Calculated properties

With HSEsol, we obtain for Sn₅S₄Te [C2/m] (in the Pb₅S₄Te lattice) (remark: doubtful: the gap is so narrow that the bands may be crossed or inverted) a calculated band gap of 0.04 eV.
With PET-MAD-S 1.6 (machine-learned potential), we obtain for Ti₂ZnN MAX phase (remark: without LO-TO splitting) a highest zone-center phonon frequency of 614 cm⁻¹.
With HISS, we obtain for Ag₃PS₂Te₂ [C2] a calculated smallest direct gap of 2.045 eV and a hole mass (harmonic mean over directions) of 0.751 m_e.
With DFT (r2SCAN), we obtain for Pd₃CuAg₂ [P3̄m1] a calculated band gap of 0.00 eV.
Calculations on NaGaSe2 [P-3m1] (on the lattice of NaAlSe2) with hybrid DFT (HSE06) yield a calculated band gap of 1.62 eV.
Calculations on Ti₆AlIn₂N₃ [C2/m] with hybrid DFT (HSE06) yield a density of states within about 0.4 eV of the Fermi level of 0.343 states/eV per atom, a highest zone-centre vibration of the computed cell of 619.5 cm⁻¹ and an energy of mixing from Ti2InN and Ti2AlN in the R-3m structure of 3.986 meV/atom.
With DFT (PBEsol), we obtain for InAl₃N₃As [R3m] (+0.75% equibiaxial strain in (0001)) a volume of 14.3 Å³ per atom.
With vdW-DF2, we obtain for KHSe [I4mm] a formation energy of -0.81 eV per atom. Experimentally, KHSe (R-3m) has a formation enthalpy of -35.9 kcal/mol (298 K).